Crystal  Space group  Case  Theory  Remark  Result
C2GaHf4Se  P-6m2  -  PET-OMAD-S (machine-learned potential)  -  lowest optical phonon at the zone centre (negative if imaginary) 63.15 cm⁻¹
Al5TaTi2  Pmm2  -  r²SCAN+rVV10  -  volume 15.8 Å³ per atom
GeS3Sn  R-3  -  rVV10  -  formation energy -0.33 eV per atom
Fe3Ge2Sn  P6/mmm  uniaxial strain ∥ [11-20]: -1.5%  r2SCAN  -  lowest optical phonon at the zone centre (negative if imaginary) 67.54 cm⁻¹
SeTeW  C2/m  -2% equibiaxial strain in (100)  vdW-DF-cx  -  computed band gap 0.00 eV
RuSc2Sn  P4/mmm  -  PBEsol+DMFT  -  largest lasting moment of a d shell in the paramagnet 0.050 μB; largest instantaneous moment of a d shell 1.456 μB; mass enhancement of the quasiparticles 1.042
O16TaV3Zn6  Cm  -  PBEsol  -  formation energy -2.01 eV per atom
ordered MgTe0.25Se0.75  Pm-3m  -1% equibiaxial strain in (111)  HISS  without LO-TO splitting  highest zone-center phonon frequency 280 cm⁻¹